First-principles data

initially clean Si(100)-p(2×2) with buckled dimers after adsorption of 3.4 HF molecules per nm², surface area of 1.18 nm² per cell by r2SCAN+rVV10 (remark: from a provisional projection) => ICOHP(H-Si), mean for added H bonded to 1 Si -6.13 eV, mean ICOBI per H–Si bond, added H with 1 Si neighbors 0.94
initially bare NiSi(010), in the setting Pnma, whose b is the shortest axis, after adsorbing 14.2 H per nm², 1.13 nm² cell by r2SCAN+rVV10 (remark: a rebuilt layer, which a real surface needn't reach; from a provisional projection; the starting surface has a lower form) => ICOHP(H-Si), mean for added H bonded to 1 Si -6.00 eV, mean ICOBI per H–Si bond, added H with 1 Si neighbors 0.86